Calculated properties

Formula; Symmetry; Case; Method; Remark; Result
BaAu2Sn2; I4/mmm, No. 139; +4.5% shear, axes [110] and [001]; AM05; doubtful: it relaxed to a cell whose proportions differ from the given one's by over 8%; lowest optical phonon at the zone centre (negative if imaginary) 44.35 cm⁻¹
Ag2ZnGeTe2Se2; P1, No. 1; -; r²SCAN; -; energy of formation -0.3 eV per atom
NaRa2O6Br; Fm-3m; -1.5% biaxial strain in the (001) plane, other dimensions held; LAK; -; calculated band gap 1.4 eV
ordered AlP0.5Sb0.5; C2/m, No. 12; -; r²SCAN; -; energy of formation -0.1 eV per atom
Si2Te; Cmcm, No. 63; at a pressure of 2 GPa; rVV10; without LO-TO splitting; top optical phonon 484 cm⁻¹
MgSnN2; R3m, No. 160; -; PBEsol; -; "lowest optical phonon at the zone centre (negative if imaginary) 119.7 cm⁻¹; mean lattice thermal conductivity at 300 K 57.07 W/(m K); lattice thermal conductivity across the c axis at 300 K 68.60 W/(m K); mean lattice thermal conductivity at 300 K with a single isotope of each element 66.82 W/(m K)"
1T-HfTe2; P-3m1, No. 164; -; LDA; -; density of states within about 0.4 eV of the Fermi level 0.295 states/eV per atom
Hf2ZrTaN4; P3m1, No. 156; -; LDA; doubtful: it includes the strain energy of another functional's geometry; energy of formation -2.2 eV per atom